Simulation summary

mBEEF gives Co2Pd2Fe in I4mm (remark: doubtful: it relaxed to a cell whose proportions differ from the given one's by over 8%) a net magnetization of 1.5 μB/atom.

DFT-HSE06 predicts that Heusler Co2MnSn (+3% uniaxial strain along [110], other dimensions held) (remark: doubtful: the cells may be in different spin or electronic states, so their differences needn't come from the stated change) has a net magnetization of 1.6 μB/atom. Experimentally, unstrained Co2MnSn (Fm-3m) has a saturation moment per atom of 1.27 μB.

r²SCAN+SOC gives hexagonal Co3W in P-6m2, No. 187 a net magnetization of 1.2 μB/atom.

DFT-PBEsol gives rhombohedral Ni4Pd2Pt in R3m, No. 160 (spins alternating (11-20) planes) a net magnetization of 0.0 μB/atom.

DFT-PBEsol predicts that tetragonal AgFe2Ga3 in P4/mmm, No. 123 (on the lattice of Fe2AgAl3) has a net magnetization of 0.1 μB/atom.

DFT-PBEsol gives hexagonal Co2Cu3Mo in P-6m2, No. 187 (on the lattice of MoRu3Co2) a net magnetization of 0.6 μB/atom.

DFT (LDA) gives Zr4Cr2IrRh in P4/mmm (on the lattice of Nb4Cr2IrRh) a net magnetization of 0.0 μB/atom.

DFT-PBEsol gives tetragonal AlAu3Mn2 in P4mm, No. 99 a net magnetization of 1.3 μB/atom.